Computed values

| Formula | Symmetry | Case | Theory | Remark | Result |
|---|---|---|---|---|---|
| monoclinic Ti$_3$Mo$_4$RuN$_8$ (titanium molybdenum ruthenium nitride) | Cm, monoclinic | - | HISS | - | density of states within about 0.4 eV of the Fermi level 0.200 states/eV per atom |
| monoclinic Ba-Rh-Pt-Ag compound Ba$_8$RhPtAg$_2$ | P2/m, monoclinic | neutral missing barium atom (next to 2 Ag and 1 Rh), supercell size: 24 atoms | r2SCAN meta-GGA | - | density of states within about 0.4 eV of the Fermi level 0.663 states/eV per atom |
| orthorhombic Ca-Ru-Ga compound CaRu$_2$Ga$_3$ | Cmcm, orthorhombic | - | HSE06 hybrid DFT | - | density of states within about 0.4 eV of the Fermi level 0.388 states/eV per atom |
| cubic Rh-Pd-Cu-In compound RhPdCuIn | F$\bar{4}$3m, cubic | rhodium-site silver, 1 of 8 replaced | r2SCAN meta-GGA | - | density of states within about 0.4 eV of the Fermi level 0.296 states/eV per atom |
| Mg2MnAu9 | P4/mmm | - | DFT (PBEsol) | - | density of states within about 0.4 eV of the Fermi level 0.357 states/eV per atom; spin polarisation near the Fermi level -20.93 %; largest spin moment on one atom 4.179 μB |
| monoclinic Ag$_9$Ge$_2$O$_8$I | C2/m, monoclinic | - | r2SCAN meta-GGA | - | density of states within about 0.4 eV of the Fermi level 0.213 states/eV per atom |
| rhombohedral In$_3$AlP$_4$ (indium aluminum phosphide) | R$\bar{3}$m, rhombohedral | neutral missing phosphorus atom (next to 3 Al and 3 In), supercell size: 32 atoms | HSE06 hybrid DFT | - | density of states within about 0.4 eV of the Fermi level 0.233 states/eV per atom |
| hexagonal BaHfAs$_2$ (barium hafnium arsenide) | P6$_3$/mmc, hexagonal | - | WC | - | density of states within about 0.4 eV of the Fermi level 0.201 states/eV per atom |
| orthorhombic BaRh$_3$Ge$_2$ (barium rhodium germanide) | Imma, orthorhombic | neutral missing rhodium atom (site 1 of 2), supercell size: 36 atoms | r2SCAN meta-GGA | - | density of states within about 0.4 eV of the Fermi level 0.371 states/eV per atom |
| tetragonal Nb$_5$Cu$_4$Si$_4$ (niobium copper silicide) | I4/m, tetragonal | - | vdW-DF-C09 | - | density of states within about 0.4 eV of the Fermi level 0.343 states/eV per atom |
| monoclinic Hf$_2$ZrVSe$_8$ (hafnium zirconium vanadium selenide) | P2/m, monoclinic | hafnium-site niobium (site 1 of 2), 1 of 4 replaced | BEEF-vdW | - | density of states within about 0.4 eV of the Fermi level 0.284 states/eV per atom; spin polarisation near the Fermi level 62.82 %; net spin moment of the cell 3.005 μB; largest spin moment on one atom 1.604 μB |
| orthorhombic Cs$_2$Ru$_4$AsP$_3$ | Amm2, orthorhombic | - | r2SCAN meta-GGA | - | density of states within about 0.4 eV of the Fermi level 0.468 states/eV per atom; shear modulus (Hill average) 31.09 GPa; Young's modulus (Hill average) 78.10 GPa; energy of mixing from CsRu2As2 and CsRu2P2 in the I4/mmm structure -3.054 meV/atom; Poisson's ratio (Hill average) 0.256; longitudinal speed of sound in a polycrystal 3.990 km/s |
| orthorhombic Hf-Ta-Nb compound HfTaNb$_6$ | Amm2, orthorhombic | neutral antisite tantalum on the niobium sublattice (site 2 of 4), supercell size: 32 atoms | r2SCAN meta-GGA | - | density of states within about 0.4 eV of the Fermi level 1.334 states/eV per atom |
| Sr2Rh3Sn | R-3m | - | r2SCAN meta-GGA | - | density of states within about 0.4 eV of the Fermi level 0.576 states/eV per atom |
| tetragonal Co-Pt compound Co$_3$Pt$_5$ | P4/mmm, tetragonal | - | r2SCAN-L | - | density of states within about 0.4 eV of the Fermi level 0.974 states/eV per atom; spin polarisation near the Fermi level -52.20 %; largest spin moment on one atom 2.045 μB |
| monoclinic Sn$_6$Ge$_9$Si | Cm, monoclinic | neutral interstitial tin, supercell size: 32 atoms | DFT (PBEsol) | doubtful: it relaxed to a cell whose proportions differ from the given one's by over 8% | density of states within about 0.4 eV of the Fermi level 0.177 states/eV per atom |
| rhombohedral molybdenum diboride | - | boron-site selenium (site 1 of 2), 1 of 16 replaced | DFT (PBEsol) | - | density of states within about 0.4 eV of the Fermi level 0.264 states/eV per atom |
| NiAs-type aluminium arsenide | - | - | optB88-vdW+SOC | - | density of states within about 0.4 eV of the Fermi level 0.220 states/eV per atom |
| trigonal Lu-Au-Al compound LuAuAl | P31m, trigonal | aluminum-site zinc, 1 of 9 replaced | HSE06 hybrid DFT | - | density of states within about 0.4 eV of the Fermi level 0.416 states/eV per atom |
| LaNi4Si | Cmmm | Hf substituting for La, 1 in 6 | HISS | - | density of states within about 0.4 eV of the Fermi level 0.383 states/eV per atom |
| orthorhombic Sr$_2$Fe$_3$O$_3$S$_2$ | Pbam, orthorhombic | sulfur-site nitrogen, 1 of 8 replaced | r2SCAN+rVV10 | - | density of states within about 0.4 eV of the Fermi level 0.215 states/eV per atom; spin polarisation near the Fermi level -89.05 %; net spin moment of the cell 49 μB; largest spin moment on one atom 3.613 μB |
| monoclinic Ca-Ag-Zn compound CaAg$_2$Zn$_9$ | C2/m, monoclinic | neutral missing zinc atom (site 3 of 3), supercell size: 36 atoms | HSE06 hybrid DFT | doubtful: a label or description may not fit the structure that was computed | density of states within about 0.4 eV of the Fermi level 0.221 states/eV per atom |
| tetragonal Ti$_3$Si$_2$ (titanium silicide) | P4/mbm, tetragonal | titanium-site manganese (4-fold site), 1 of 18 replaced | r2SCAN+rVV10 | - | density of states within about 0.4 eV of the Fermi level 0.703 states/eV per atom; spin polarisation near the Fermi level 2.26 %; net spin moment of the cell 2.13 μB; largest spin moment on one atom 3.567 μB |
| orthorhombic La$_2$AgSi$_3$ (lanthanum silver silicide) | Fmmm, orthorhombic | lanthanum-site lutetium (next to 4 Ag and 8 Si), 1 of 8 replaced | optB88-vdW | - | density of states within about 0.4 eV of the Fermi level 0.377 states/eV per atom |
| tetragonal Nb-W compound NbW$_3$ | P4$_2$/mmc, tetragonal | niobium-site titanium, 1 of 8 replaced | r2SCAN+rVV10 | - | density of states within about 0.4 eV of the Fermi level 0.646 states/eV per atom |
| orthorhombic Mn-Fe-Sn compound Mn$_2$FeSn$_3$ | Cmmm, orthorhombic | tin-site cadmium (site 1 of 2), 1 of 18 replaced | rev-vdW-DF2 | - | density of states within about 0.4 eV of the Fermi level 0.680 states/eV per atom; spin polarisation near the Fermi level -31.81 %; net spin moment of the cell 37.86 μB; largest spin moment on one atom 2.597 μB |
| orthorhombic Rh-Au-Zn compound Rh$_3$AuZn$_4$ | Pmmm, orthorhombic | - | HISS | - | density of states within about 0.4 eV of the Fermi level 0.220 states/eV per atom |
| Mg3Y2Cu | R-3m | - | HSE06 hybrid DFT | - | density of states within about 0.4 eV of the Fermi level 0.662 states/eV per atom |
| TiNbCo8Al2 | P3m1 | - | BEEF-vdW | - | density of states within about 0.4 eV of the Fermi level 1.252 states/eV per atom; spin polarisation near the Fermi level -31.59 %; largest spin moment on one atom 1.331 μB |
| trigonal NbW$_3$S$_6$Se$_2$ | P3m1, trigonal | selenium-site phosphorus (site 2 of 2), 1 of 8 replaced | HSE06+D3(BJ) | - | density of states within about 0.4 eV of the Fermi level 0.226 states/eV per atom |
| orthorhombic TiCoGe (titanium cobalt germanide) | Pnma, orthorhombic | - | r2SCAN+rVV10 | - | density of states within about 0.4 eV of the Fermi level 0.702 states/eV per atom |
| rhombohedral Hf$_5$ZrN$_6$ (hafnium zirconium nitride) | R32, rhombohedral | neutral interstitial nitrogen, supercell size: 48 atoms | DFT (PBEsol) | - | density of states within about 0.4 eV of the Fermi level 0.239 states/eV per atom |